DFT results

gas-phase reaction MoF6 + SiH3NHSiH3 → Mo(N(SiH3)2)F5 + HF, second reactant: a molecular model of an imide bridge; surface modeled: silicon nitride / transition-state theory with Eckart tunneling on ωB97M-V//ωB97X-D3(BJ) (remark: not checked against measurements) / log₁₀ reaction probability per collision (100 °C, high-pressure limit): -18.2 / log₁₀ reaction probability per collision (200 °C, high-pressure limit): -15.7 / log₁₀ reaction probability per collision (300 °C, high-pressure limit): -14.0 / log₁₀ reaction probability per collision (400 °C, high-pressure limit): -12.8
pair of neutral Ga and As atoms in vacuum, lowest state found, impact parameter b = 0, vs. E_cm / scalar-relativistic r2SCAN (remark: not checked against measurements) / minimum internuclear distance at a collision energy of 1 eV: 1.773 angstrom / minimum internuclear distance at a collision energy of 3 eV: 1.668 angstrom / minimum internuclear distance at a collision energy of 10 eV: 1.480 angstrom / minimum internuclear distance at a collision energy of 30 eV: 1.259 angstrom / minimum internuclear distance at a collision energy of 100 eV: 1.005 angstrom / minimum internuclear distance at a collision energy of 300 eV: 0.799 angstrom
Ir substituting for Al at the Σ3 (112)[1-10] symmetric tilt grain boundary in CsCl-type IrAl, one antisite atom per 0.88 nm² / RPBE (remark: not checked against measurements) / Rice-Wang change in cleavage energy per antisite atom, negative when the antisite atom embrittles, with the atom at its minimum-energy site on either fracture surface: 0.57 eV
4-atom Sb cluster on bare distorted cubic TaN(100), lowest total energy among the structures sampled, no cluster-surface reaction / RPBE (remark: the same calculation in r2SCAN+rVV10 missed its lab check; a soft, vacancy-free slab, unlike the real crystal) / average adatom–adatom binding energy per atom of the cluster, isolated-adatom reference (positive = attractive): 0.63 eV / binding energy of one atom to the rest of the adsorbed cluster, relative to an isolated adatom (positive if bound): 0.90 eV / per-atom atomization energy of the supported cluster, to free atoms and the bare surface: 2.82 eV / fragmentation energy into adsorbed clusters of 2 and 2 atoms: 0.53 eV
WCl2 + S⁺ + 2e⁻ channel in the electron ionization of gas-phase WSCl2 / CCSD(T)//ωB97X-D3(BJ) (remark: not checked against measurements; a large triples correction; a ground state's spin is unsure) / thermochemical reaction threshold ΔE(0 K): 15.81 eV
indium and tantalum co-doped tetragonal-phase HfO2 (P42/nmc), at 12.5% and 12.5% of cation sites, respectively, stress-free, Hf24In4Ta4O64 SQS supercell, one configuration / HSE06 on r2SCAN+rVV10 geometries (remark: the same calculation in r2SCAN+rVV10 missed its lab check; the tetragonal cell is distorted, and is tetragonal only on average) / total energy relative to the ferroelectric orthorhombic phase (Pca21): 49.6 meV per formula unit
amorphous HfO2 with 6.7 OH per 100 Å² of surface, reaction [C2H5O]* + HfCl4 → Cl* + [C2H5O]HfCl3 at a full inhibitor layer of ethanol (bound by EtOH + OH* → C2H5O* + H2O; 5.9 per nm²), less one molecule per cell,, A = 1.19 nm² per cell / ωB97M-V//r2SCAN+rVV10 (remark: not checked against measurements; from a constrained structure, not a true saddle; one patch of a glass that a learned potential made; the top may be a constrained point on the way into the layer) / TS energy relative to separated reactants: -0.59 eV
IGZO (space group R3m, #160), point defect Ge_Zn, ordered approximant, net defect charge +2 e, 1×10²⁶ defects/m³, e-ph scattering omitted / HSE06 (partly with r2SCAN force constants) + T-matrix and Boltzmann transport (remark: the same calculation in r2SCAN missed its lab check on dopants that give free carriers; the defect's scattering is probably a little low; the real, disordered material conducts heat much less well) / κ_L (⊥ c, 300 K): 23.4 W m-1 K-1 / c-axis lattice thermal conductivity κ_L at 300 K: 16.1 W m-1 K-1
elementary step CH2C(O)CC(CH)O* + * → CH2C(O)CC(C)O* + H* on Mo(110) / r2SCAN+rVV10//rev-vdW-DF2 (remark: not checked against measurements) / ΔE_rxn (species adsorbed separately): -0.43 eV
gaseous Se(vinyl)2 / PBE0-D3(BJ) / molecular dipole: 0.80 D / E_HOMO: -6.12 eV / theoretical HOMO/LUMO gap, ΔE_H-L: 5.58 eV / ZPE: 223.2 kJ mol⁻¹ / entropy at 298 K and standard pressure: 344 J/(mol K) / harmonic ν̃ of the most intense IR band: 1666 cm⁻¹
antiparallel bilayer ZrSe2 sliding from AbC AcB to AbC BaC stacking, -4% in-plane biaxial strain, sites labeled bottom to top, uppercase for anions and lowercase for cations / LDA (remark: not checked against measurements) / a (constrained to the lattice constant of an identically strained monolayer): 3.561 angstrom / 2D elastic coefficient C11 for an individual layer: 50.3 N/m / 2D elastic coefficient C12 for an individual layer: 7.7 N/m
S at the Ir(111)/TiN(001) coincidence interface, solute on an Ir site, 0.9 Å from the interface, 1.02 nm²/solute, 16:11 matched surface cells, rotated 4.3°, TiN strained by 3.6%/0.3% / r2SCAN (remark: not checked against measurements; an idealized interface, with no sites tried inside the TiN) / segregation energy relative to a substitutional site in bulk Ir (negative = favorable segregation): -1.42 eV